Compound  Symmetry  Theory  Remark  Calculated smallest direct gap [eV]  lab value
NbO2Cl (niobium dioxide chloride)  P21/m, #11  HSE  -  4.12  -
rubidium scandium indium oxide Rb2ScInO4  C2/m, #12  HSE  -  4.49  -
magnesium mercury cadmium sulfide MgHg2CdS4  P-4m2, #115  r²SCAN  -  0.57  -
Pr2O2Te (praseodymium oxytelluride)  I4/mmm, #139  HSE  4f levels left out  2.99  -
nickel palladium oxide NiPdO4  P2/m, #10  HSE  -  1.14  -
CdTaF7  Cmcm  HSE  -  7.25  -
sodium dysprosium chloride Na3DyCl6  P-31c, #163  r2SCAN+rVV10  4f levels left out  6.03  -
Mg2GeSe4  Pnma, #62  HSE  -  2.55  band gap = 2.02 eV (orthorhombic, single crystal)